Computed values

When SiH4* dissociation into SiH3* and H* on Si-terminated TaSi2(10-12) with 9.2 preadsorbed Cl atoms per nm² (cell cross-section 1.53 nm^2) is calculated with rev-vdW-DF2 (remark: this method missed its lab check on clean surfaces' barriers; the surface itself rearranges; an adsorbed state may be short-lived; the layer has a lower arrangement that the search missed; the layer rearranges into a higher form than its reference, and a lower one may exist; may include a further rebuilding of the surface; the layer is metastable), the activation energy (Ea) relative to the adsorbed reactant state is 0.96 eV.
When the reaction cyclo[CH2CH2CH2CHCHCH]* → chd* + H* on Mo/Si-terminated tetragonal MoSi2(110) (chd: 1,3-cyclohexadiene) is calculated with optB88-vdW//rev-vdW-DF2 (remark: the same calculation in rev-vdW-DF2 missed its lab check), the activation energy (Ea) relative to the adsorbed reactant state is 0.47 eV.
When the reaction Rh(CH2CHCHCH2)(Cp)* → Rh(cyclo[CCHCHCHCH])(CH2CHCHCH2)* + H* on Rh(111) precovered with 1.9 (Cp) per nm² (cell cross-section 1.57 nm^2) is calculated with optB88-vdW//rev-vdW-DF2 (remark: the same calculation in rev-vdW-DF2 missed its lab check on clean surfaces' barriers; an adsorbate's ring lies on the surface, and has nearly left its metal; an adsorbed state may be short-lived), the activation energy (Ea) relative to the adsorbed reactant state is 0.60 eV.
We ran optB88-vdW//rev-vdW-DF2 on the reaction Ni(acac)2* → Ni(CH3C(O)CC(CH3)O)(acac)* + H* on Al/Ni-terminated NiAl(110) precovered with 11.0 H per nm² (1.64 nm² cell, acac: acetylacetonate) (remark: the same calculation in rev-vdW-DF2 missed its lab check on clean surfaces' barriers) and found that its activation energy (Ea) relative to the adsorbed reactant state is 2.40 eV, its TS energy vs. gas-phase reactant is 0.37 eV and its ETS(covered) − ETS(clean), both relative to the gas phase is 0.44 eV.